{"compound": "Al3Ga2P2As3", "space_group": "R3m", "system": "fixed In2Al3P2As3 cell", "method": "AM05", "calculated bandgap [eV]": 0.75}
{"compound": "β-molybdenum digermanide", "system": "ε_[001] = -0.8%, uniaxial", "method": "HSE06", "calculated bandgap [eV]": 0.00, "experimental value": "unstrained MoGe2 (phase not stated): band gap 0 eV (metallic, no gap)"}
{"compound": "Pt-Pd compound PtPd5", "space_group": "P-6m2", "system": "fixed PtAg5 cell", "method": "r2SCAN-L", "calculated bandgap [eV]": 0.00}
{"compound": "HgNaSbTe4", "space_group": "I-4", "method": "HSE06", "calculated bandgap [eV]": 1.60}
{"compound": "Y2In", "space_group": "P63/mmc", "system": "+2.4% uniaxial strain along [1-100]", "method": "HSE06", "calculated bandgap [eV]": 0.00}
{"compound": "CsRb3Se2 (cesium rubidium selenide)", "space_group": "P-4m2", "method": "PBEsol", "calculated bandgap [eV]": 1.70}
{"compound": "Ba-Sr-Mg compound BaSrMg4", "space_group": "F-43m", "method": "WC", "calculated bandgap [eV]": 0.00}
{"compound": "AlB2P3", "space_group": "P3m1", "system": "at 7.5 GPa", "method": "LDA", "calculated bandgap [eV]": 0.00}
{"compound": "Al4Au4Sc2YLa", "space_group": "C2/m", "system": "fixed LaYSc2Au4Ga4 cell", "method": "r2SCAN+SOC", "calculated bandgap [eV]": 0.00}
{"compound": "Zn4PbSSe4", "space_group": "R3m", "system": "fixed CdZn4SSe4 cell", "method": "HSE06", "calculated bandgap [eV]": 1.50}
{"compound": "CNH6F", "space_group": "R3m", "system": "under biaxial strain of +1% in the (0001) plane", "method": "PBEsol+D3(BJ)", "calculated bandgap [eV]": 6.28}
{"compound": "Ga3Al3TeSe2S3", "space_group": "P31m", "system": "-2% biaxial strain in the (0001) plane", "method": "r2SCAN+D3(BJ)", "calculated bandgap [eV]": 1.57}